{"formula": "(101) Au₂RuY₃ surface", "sg": "P4/mmm", "case": "9.9 Å film", "xc": "PBEsol", "work function [eV]": 3.30}
{"formula": "(100) AuGe₂Zr₂ surface", "sg": "P4/mbm", "case": "13.6 Å film", "xc": "PBEsol", "work function [eV]": 3.57}
{"formula": "(001) MoV₁₀ surface", "sg": "C2/m", "case": "5.6 Å film", "xc": "HISS", "work function [eV]": 3.80}
{"formula": "LuWO4", "sg": "P2/c", "case": "(010) surface, 5.5 Å film", "xc": "PBEsol", "work function [eV]": 3.62}
{"formula": "Co₃Fe₄", "case": "film, in (001) orientation,, about 10 Å thick ({100} on the underlying cubic axes)", "xc": "MS-B86bl", "work function [eV]": 3.68}
{"formula": "(100) GeRu₂Si surface", "sg": "P2₁", "case": "9.5 Å film", "xc": "LDA", "work function [eV]": 4.88}
{"formula": "CoPS", "sg": "P21/c", "case": "(110) surface, 11.3 Å film", "xc": "PBEsol", "work function [eV]": 4.83}
{"formula": "(101̄0) Al₃Ca₃Ge₂Zn surface", "sg": "P6̄2m", "case": "6.0 Å film", "xc": "optB88-vdW", "work function [eV]": 3.29}
{"formula": "(0001) Mo₄Ta₃ surface", "sg": "R3̄m", "case": "19.5 Å film", "xc": "HSE06", "work function [eV]": 3.88}
{"formula": "(010) AuBa₄Sr surface", "sg": "P2₁/m", "case": "16.7 Å film", "xc": "PBEsol", "work function [eV]": 2.38}
{"formula": "Hf3C2", "sg": "R-3m", "case": "(11-20) surface, 4.9 Å film", "xc": "r2SCAN", "work function [eV]": 3.34}
{"formula": "(112̄0) Hf₂N₄NbTi surface", "sg": "R3m", "case": "7.8 Å film", "xc": "r2SCAN+D3(BJ)", "work function [eV]": 3.42}